Within PBEsol ΔSCF on HSE06 geometries, an Al atom (bonded to 4 O at 1.77 to 1.96 Å and 1 F at 1.78 Å; bonded to the added F; 3.3 Å into the amorphous Al2O3 from the interface) at an O vacancy with added 2 F (charge 0; 5.6 Å into the amorphous Al2O3 from the interface) in a stack of non-crystalline Al2O3 layer over a non-crystalline InGaZnO4 underlayer (remark: atoms' shifts narrowly missed their lab check; one small model of the interface; the frozen core made Al's shifts 12% off in test molecules) is found to have a XPS binding-energy shift of Al 2p from the same atom's defect-free value of 0.45 eV, an initial-state contribution to the Al 2p core-level shift relative to the same atom without the defect of 0.39 eV and a core-hole screening contribution to the Al 2p shift with respect to the same atom in the absence of the defect of 0.06 eV. Carbon replacing aluminum in AlN (charge +1, atom: Al with 4 N at 1.86 to 2.00 Å, 3.1 Å from the defect) was studied in HSE06 ΔSCF on r²SCAN geometries (remark: such values missed their lab check, which had only other elements), where its ΔEB(Al 2p) relative to the perfect crystal equals 0.69 eV.